compound	case	functional	result
rs-AlN doped with 18.8 cat.% Zn and compensated by V_N on 6.25% of the N sites	stress-free, one quasi-random Al39Zn9N45 cell	r2SCAN+rVV10	crystal volume per cation-sublattice site 17.22 Å3
antipolar orthorhombic (Pbca) Hf0.5Zr0.5O2 with Gd on 6.25% of the cation sites and compensating vacancies on 1.56% of the O sites	clamped to the polar phase's (111) plane at +1% biaxial strain, in its own lowest orientation, one quasi-random Hf15Zr15Gd2O63 cell	r2SCAN+rVV10	crystal volume per cation-sublattice site 34.12 Å3; average in-plane normal stress, (σ_1 + σ_2)/2, tension positive 3.9 GPa
polar orthorhombic (Pca21) ZrO2 with Ge on 6.25% of the cation sites and uncompensated vacancies on 1.56% of the O sites	stress-free, one quasi-random Zr30Ge2O63 cell, uniform polarization reversal with the polar and spacer layers swapping roles	r2SCAN+rVV10	volume per cation at the transition state 33.99 Å3; calculated bandgap energy (at the transition state) 2.94 eV
wurtzite GaN containing 25 at.% scandium relative to total cations	(0001) film at -3% biaxial strain, one quasi-random Ga36Sc12N48 cell, uniform polarization reversal through the layered hexagonal structure	r2SCAN+rVV10	volume per cation at the transition state 23.87 Å3; transition-state c/a ratio 1.732; calculated bandgap energy (at the transition state) 2.34 eV